Computed values

Task: estimate the PET-OMat-S (machine-learned potential) result for ordered Sc0.25In0.25Al0.25Ga0.25N [#74] (+1.6% (010) biaxial strain).
Answer: total energy per atom referenced to zero strain 6.924 meV/atom and mean in-plane stress σ∥ (positive = tensile) 6.444 GPa

Q: What does PET-OMat-S (machine-learned potential) give for ordered RuGe0.5Si0.5 [#123]?
A: The volume per atom is 13.3 Å³ per atom.

Task: estimate the TPSS result for Ti [#229].
Answer: density of states N(E) averaged over approximately EF ± 0.2 eV 2.297 states/eV per atom and average electron speed at the Fermi level 2.925 10⁵ m/s

Task: estimate the DFT-r2SCAN result for Sr6N2BiP [#225].
Answer: Hill shear modulus 41.82 GPa, modulus of elasticity (Hill average) 98.33 GPa, elastic constant C11 113.9 GPa, elastic constant C12 18.88 GPa and elastic constant C44 38.41 GPa